[PBEsol] cubic Ti7Ir (No. 200): formation energy = -0.20 eV atom⁻¹
[HSE06] tetragonal ZrPtO4 (No. 109) (remark: doubtful: it includes the strain energy of another functional's geometry): formation energy = -2.02 eV atom⁻¹
[PBEsol] TaGe2 (P4/nmm): formation energy = -0.21 eV atom⁻¹
[r2SCAN] orthorhombic TaNbAu3 (No. 63): formation energy = -0.11 eV atom⁻¹
[PBEsol] Ta3W3Li4 (Amm2): formation energy = 0.50 eV atom⁻¹
[rev-vdW-DF2] tetragonal BaGaAlSe4 (No. 125): formation energy = -1.22 eV atom⁻¹
[optPBE-vdW] hexagonal Ga2TeSe (No. 187): formation energy = -0.45 eV atom⁻¹
[PBEsol] orthorhombic In2VAsO8 (No. 38): formation energy = -1.79 eV atom⁻¹
[PBEsol] YNiAuZn (R3m): formation energy = -0.49 eV atom⁻¹
[MS2] tetragonal Rh2CuAl4 (No. 123) (remark: doubtful: it includes the strain energy of another functional's geometry): formation energy = -0.62 eV atom⁻¹
[PBEsol] monoclinic ScAlB2N4 (No. 6): formation energy = -1.09 eV atom⁻¹
[PET-OMAD-S (machine-learned potential)] monoclinic Ga2AlN2Sb (No. 8): formation energy = -0.37 eV atom⁻¹
[r2SCAN] orthorhombic TiNbSi2 (No. 26): formation energy = -0.71 eV atom⁻¹
[HSE06] tetragonal InGa2AlSb4 (No. 82): formation energy = -0.25 eV atom⁻¹
[PBEsol] orthorhombic Tl2SBr3Cl3 (No. 42): formation energy = -0.57 eV atom⁻¹
[HSE06] cubic Sc2C (No. 227) (remark: doubtful: it includes the strain energy of another functional's geometry): formation energy = -0.62 eV atom⁻¹
[OFR2] cubic BaPdO3 (No. 221): formation energy = -1.48 eV atom⁻¹
[PBEsol] orthorhombic NbNiIrPt (No. 47): formation energy = -0.51 eV atom⁻¹
[r2SCAN+rVV10] orthorhombic ScInN2 (No. 59) (remark: doubtful: it includes the strain energy of another functional's geometry): formation energy = -1.14 eV atom⁻¹
[PBEsol] orthorhombic V3Ag (No. 65): formation energy = 0.13 eV atom⁻¹
[RPA@r2SCAN] monoclinic ZrTi2O6 (No. 8): formation energy = -3.31 eV atom⁻¹
[r2SCAN] orthorhombic BeZnS2 (No. 26): formation energy = -1.08 eV atom⁻¹
[HSE06] hexagonal YScNi4Ga2 (No. 187): formation energy = -0.60 eV atom⁻¹
[GAM] tetragonal Ga2GeS (No. 122): formation energy = -0.26 eV atom⁻¹
[PET-OMat-S (machine-learned potential)] orthorhombic CuBiZrS4 (No. 74): formation energy = -0.82 eV atom⁻¹
[PET-MAD-S 1.6 (machine-learned potential)] rhombohedral Ga4AlN2As3 (No. 160): formation energy = -0.25 eV atom⁻¹
[r2SCAN] hexagonal LuAuO2 (No. 194): formation energy = -2.43 eV atom⁻¹
[r2SCAN] tetragonal Al5As3Sb2 (No. 119): formation energy = -0.46 eV atom⁻¹
[r2SCAN] monoclinic PdTa2S4Se2 (No. 12) (remark: doubtful: it includes the strain energy of another functional's geometry): formation energy = -0.93 eV atom⁻¹
[PBEsol] rhombohedral Y2SnN (No. 166): formation energy = -1.30 eV atom⁻¹
[HSE06] tetragonal K2GaH5 (No. 123) (remark: doubtful: it includes the strain energy of another functional's geometry): formation energy = -0.13 eV atom⁻¹
[HSE06] rhombohedral Na2SrSnI6 (No. 146) (remark: doubtful: it includes the strain energy of another functional's geometry): formation energy = -1.35 eV atom⁻¹